First-principles data

Within ωB97M-V/C-PCM//B3LYP-D4, H₃O⁺-mediated hydrolytic cleavage of the Si–Si bond in the silicon model cluster Si(SiH₃)F₂-SiH₃ in aqueous acid (1 M etchant, +3 explicit H2O, direct reaction, no adduct formed) (remark: this method missed its lab check; probably too high, as the hydronium must stay beside the bond) is found to have a Gibbs energy of the reactant complex relative to the separated reactants (25 °C) of 43.6 kJ/mol, a Gibbs energy of the transition state relative to the separated reactants (Si-O forms, Si-Si breaks and H transfer, 25 °C) of 174.9 kJ/mol and a Gibbs energy of the product complex relative to the separated reactants (25 °C) of -66.8 kJ/mol.
the aqueous cleavage of the Si-O bond of Si(CH=CH2)(OH)2-OSiH3 (a cluster model of a low-k film or a silane's monolayer) by acid hydrolysis with H3O⁺ (3 additional explicit H₂O, etchant at 1 mol L⁻¹, associative reaction path) was studied in r2SCAN-D4/SMD//B3LYP-D4 (remark: this method missed its lab check; probably too high, as the hydronium must stay beside the bond), where its Gibbs energy of the reactant complex relative to the separated reactants (25 °C) equals 27.5 kJ/mol, its Gibbs energy of the first transition state relative to the separated reactants (Si-O forms and 2 H transfers, 25 °C) equals 81.9 kJ/mol, its Gibbs energy of the intermediate relative to the separated reactants (adduct, 25 °C) equals 81.5 kJ/mol and its Gibbs energy of the product complex relative to the separated reactants (25 °C) equals 40.9 kJ/mol.
Within ωB97M-V/SMD//B3LYP-D4, Si–O bond cleavage in Si(OH)₂F-OSiH₃ (SiO₂ cluster model) by OH⁻ and N(CH₃)₄⁺ in aqueous solution (3 additional explicit water molecules, 1 M preassociated etchant, associative pathway) (remark: this method missed its lab check) is found to have a Gibbs energy of the reactant complex relative to the separated reactants (25 °C) of -31.2 kJ/mol, a Gibbs energy of the first transition state relative to the separated reactants (Si-O forms and 2 H transfers, 25 °C) of 22.3 kJ/mol, a Gibbs energy of the intermediate relative to the separated reactants (adduct, 25 °C) of -32.0 kJ/mol, a Gibbs energy of the second transition state relative to the separated reactants (Si-O breaks, 25 °C) of 8.6 kJ/mol and a Gibbs energy of the product complex relative to the separated reactants (25 °C) of -32.3 kJ/mol.
the aqueous oxidation of the Ge-H bond of GeH(GeH3)2-H (a cluster model of germanium) by peracetic acid (3 further explicit waters, etchant at 1 mol/L, one-step oxidation) was studied in ωB97M-V/C-PCM//B3LYP-D4 (remark: this method missed its lab check), where its Gibbs energy of the reactant complex relative to the separated reactants (25 °C) equals 39.0 kJ/mol and its Gibbs energy of the product complex relative to the separated reactants (25 °C) equals -325.0 kJ/mol.
the aqueous Si–Ge oxidation reaction between H₂O₂ and the SiH₃–GeH₃ molecular cluster model of SiGe (multistep oxidation in 1 M etchant with 3 extra explicit solvent waters) was studied in ωB97M-V/SMD//B3LYP-D4 (remark: this method missed its lab check), where its Gibbs energy of the reactant complex relative to the separated reactants (25 °C) equals 30.0 kJ/mol, its Gibbs energy of the intermediate relative to the separated reactants (adduct, 25 °C) equals 103.6 kJ/mol, its Gibbs energy of the second transition state relative to the separated reactants (Ge-O forms, Si-Ge breaks, O-O breaks and H transfer, 25 °C) equals 137.0 kJ/mol and its Gibbs energy of the product complex relative to the separated reactants (25 °C) equals -405.1 kJ/mol.
the aqueous cleavage of the Si-C bond of Si(OH)3-CH=CH2 (a cluster model of a low-k film, as made or after a plasma) by F⁻ (3 further explicit waters, etchant at 1 mol/L, associative path) was studied in ωB97M-V/C-PCM//B3LYP-D4 (remark: this method missed its lab check), where its Gibbs energy of the reactant complex relative to the separated reactants (25 °C) equals 8.4 kJ/mol, its Gibbs energy of the first transition state relative to the separated reactants (Si-F forms, 25 °C) equals 48.9 kJ/mol, its Gibbs energy of the intermediate relative to the separated reactants (adduct, 25 °C) equals 32.5 kJ/mol, its Gibbs energy of the second transition state relative to the separated reactants (Si-C breaks and 2 H transfers, 25 °C) equals 133.7 kJ/mol and its Gibbs energy of the product complex relative to the separated reactants (25 °C) equals -62.6 kJ/mol.
the aqueous cleavage of the As-O bond of As(OH)2-OAs(OH)2 (a cluster model of the native oxide of a III-V compound of As) by H2O2 (keeping its O-O bond) (3 further explicit waters, etchant at 1 mol/L, direct path with no adduct) was studied in ωB97M-V/SMD//B3LYP-D4 (remark: this method missed its lab check), where its Gibbs energy of the reactant complex relative to the separated reactants (25 °C) equals 17.7 kJ/mol, its Gibbs energy of the transition state relative to the separated reactants (As-O forms, As-O breaks and H transfer, 25 °C) equals 88.5 kJ/mol and its Gibbs energy of the product complex relative to the separated reactants (25 °C) equals 26.1 kJ/mol.
the reaction Si(SiH₃)(OH)₂-SiH₃ + H2O (Si-Si cleavage, aqueous, Si cluster model) (direct mechanism in pure water, no adduct, 3 extra explicit H2O) was studied in DLPNO-CCSD(T)/CBS//B3LYP-D4 plus ωB97M-V/SMD solvation (remark: this method missed its lab check), where its Gibbs energy of the reactant complex relative to the separated reactants (25 °C) equals 11.9 kJ/mol, its Gibbs energy of the first transition state relative to the separated reactants (Si-O forms, Si-Si breaks and H transfer, 25 °C) equals 100.7 kJ/mol, its Gibbs energy of the intermediate relative to the separated reactants (with the bond broken and a new group on the center, 25 °C) equals 86.7 kJ/mol, its Gibbs energy of the second transition state relative to the separated reactants (H transfer, 25 °C) equals 87.1 kJ/mol and its Gibbs energy of the product complex relative to the separated reactants (25 °C) equals -94.2 kJ/mol.
Within ωB97M-V/C-PCM//B3LYP-D4, Si-F hydrolysis (aq., NH₃-assisted, Si(SiH₃)₃-F cluster for post-halogen-etch Si) (3 additional explicit H₂O, etchant at 1 mol L⁻¹, associative reaction path) (remark: this method missed its lab check) is found to have a Gibbs energy of the reactant complex relative to the separated reactants (25 °C) of 21.7 kJ/mol, a Gibbs energy of the first transition state relative to the separated reactants (Si-O forms and H transfer, 25 °C) of 31.3 kJ/mol, a Gibbs energy of the intermediate relative to the separated reactants (adduct, 25 °C) of 24.5 kJ/mol, a Gibbs energy of the second transition state relative to the separated reactants (Si-F breaks, 25 °C) of 37.1 kJ/mol and a Gibbs energy of the product complex relative to the separated reactants (25 °C) of 5.5 kJ/mol.
Within LC-ωPBE-D3(BJ)/SMD//B3LYP-D4, Sn–O bond cleavage in Sn(OH)₃-OSn(OH)₃ (a cluster model of SnO₂) by OH⁻ in aqueous solution (1 further explicit water, etchant at 1 mol/L, hydrolysis) (remark: this method missed its lab check; includes the metal's uptake of water; the metal may hold too few waters; with so few waters the separated reactants lie too high, so the etchant seems too reactive; forms with a further bridge, which can be much lower, were left out) is found to have a Gibbs energy of the reactant complex relative to the separated reactants (25 °C) of -130.7 kJ/mol, a Gibbs energy of the transition state relative to the separated reactants (Sn-O breaks, 25 °C) of -85.0 kJ/mol and a Gibbs energy of the product complex relative to the separated reactants (25 °C) of -89.4 kJ/mol.
Si–N bond cleavage in Si(NH₂)₃-N(CH₃)SiH₃ (a cluster model of SiCN) by OH⁻ in aqueous solution (3 additional explicit H₂O, etchant at 1 mol L⁻¹, associative reaction path) was studied in LC-ωPBE-D3(BJ)/SMD//B3LYP-D4 (remark: this method missed its lab check), where its Gibbs energy of the reactant complex relative to the separated reactants (25 °C) equals 32.0 kJ/mol, its Gibbs energy of the first transition state relative to the separated reactants (Si-O forms, 25 °C) equals 70.7 kJ/mol, its Gibbs energy of the first intermediate relative to the separated reactants (adduct, 25 °C) equals 48.9 kJ/mol, its Gibbs energy of the second transition state relative to the separated reactants (H transfer, 25 °C) equals 51.0 kJ/mol, its Gibbs energy of the second intermediate relative to the separated reactants (adduct, 25 °C) equals 16.6 kJ/mol and its Gibbs energy of the third intermediate relative to the separated reactants (adduct, 25 °C) equals 62.3 kJ/mol.
Within PBE0-D3(BJ)/SMD//B3LYP-D4, the aqueous oxidation of the Si-Si bond of Si(GeH3)(SiH3)(OH)-SiH3 (a cluster model of SiGe) by HO2⁻ (multistep oxidation in 1 M etchant with 3 extra explicit solvent waters) (remark: this method missed its lab check) is found to have a Gibbs energy of the reactant complex relative to the separated reactants (25 °C) of -20.2 kJ/mol, a Gibbs energy of the first transition state relative to the separated reactants (Si-O forms, 25 °C) of 23.6 kJ/mol, a Gibbs energy of the intermediate relative to the separated reactants (adduct, 25 °C) of 0.1 kJ/mol, a Gibbs energy of the second transition state relative to the separated reactants (Si-O forms, Si-Si breaks, O-O breaks and H transfer, 25 °C) of 8.0 kJ/mol and a Gibbs energy of the product complex relative to the separated reactants (25 °C) of -511.0 kJ/mol.